Simulation summary

Crystal, Space group, System, Functional, Remark, Result
MoSSe, -, "sheet, +1% uniaxial strain in its plane, at right angles to a shortest lattice vector", PBE, doubtful, E_vac − E_VBM 5.94 eV
molybdenum disulfide, -, "2D sheet, +2.4% biaxial strain in its plane", PET-MAD-S 1.6 (machine-learned potential), -, "strain energy 17.23 meV/atom; average in-plane stress σ2D (+ tensile, − compressive) 3.648 N/m"
WRu3N4, P-3m1, -, PET-MAD-S 1.6 (machine-learned potential), -, bulk modulus B 209 GPa
orthorhombic ruthenium sesquisilicide, -, +1.8% shear strain between [001] and [100], SevenNet-0+D3(BJ) (machine-learned potential), -, strain energy 0.853 meV/atom; stress in shear 1.120 GPa
Al₃BiAsSb, "P3m1, no. 156", -, r2SCAN, doubtful: the gap is so narrow that the bands may be inverted, mh* (harmonic average over directions) 0.130 m_e
HgNiCl4, -, sheet, HSE06, -, electron affinity 4.36 eV
InAl₃O₆, "Cm, no. 8", +0.8% biaxial strain in the (001) plane, SevenNet-l3i5 (machine-learned potential), -, mean atomic volume 10.5 Å3/atom
ScPb₂SbO₆, "P4/mmm, no. 123", +1.2% biaxial strain in the (100) plane, r²SCAN+rVV10, -, mean atomic volume 13.5 Å3/atom
rock-salt niobium carbide, "Fm3̄m, no. 225", on the lattice of NbN, PBE, -, mean distance to the closest neighbouring atom 2.209 Å; average C-site bond length (6 nearest neighbors) 2.209 Å
GeSi2N4, Pm, +1.6% biaxial strain in the (001) plane, PET-MAD-S 1.6 (machine-learned potential), -, strain energy 7.389 meV/atom; average in-plane stress (tensile positive) 6.543 GPa
Al₂AsSb, "R3m, no. 160", -, HSE06@PBE, -, calculated band gap 1.12 eV
CsCl-type CoFe, -, -, PBEsol, doubtful, density of states within about 0.2 eV of the Fermi energy 0.752 states/eV per atom
CoBi₂O₄, "P4₂/mbc, no. 135", -, PBE+U, -, net spin moment 0.00 μB/atom
L10 PtFe, "P4/mmm, no. 123", -1.5% biaxial strain in the (110) plane, PBEsol, not the ground state, lattice strain perpendicular to the (110) planes 1.723 %
Ti₃VO₈, "Immm, no. 71", -, r2SCAN, -, maximum local spin moment 0.940 μB
InGa₂AsBi₂, "Cm, no. 8", on the lattice of InAl2AsBi2, PBEsol, doubtful, density of states within about 0.2 eV of the Fermi energy 0.097 states/eV per atom
Ga₇PAs₅Sb, "R3m, no. 160", -, PBEsol, -, a-axis length 4.027 Å; c lattice constant 69.11 Å; calculated density 5.210 g/cm3; mean distance to the closest neighbouring atom 2.444 Å
ZrTiSe₄, "Pmmn, no. 59", -, PBEsol0, -, calculated lowest direct bandgap 1.600 eV
In4P2AsSb, Pm, -, PET-OMat-S+D3(BJ) (machine-learned potential), -, bulk modulus B 53 GPa
Sn₂NBr, -, 2D sheet, HSE06@PBE, -, calculated band gap 1.08 eV
GaBP₂, "P3m1, no. 156", -, PBEsol, -, formation enthalpy -0.15 eV atom⁻¹
NaCl-type barium sulfide, -, -2% uniaxial strain along [001], PBE, -, strain energy 3.999 meV/atom; uniaxial normal stress (compression negative) -1.947 GPa
Mn₅B₂Si, "I4/mcm, no. 140", -, vdW-DF, doubtful: it includes the strain energy of another functional's geometry, formation enthalpy -0.35 eV atom⁻¹
FeSe, -, sheet, r2SCAN, doubtful, work function φ 4.49 eV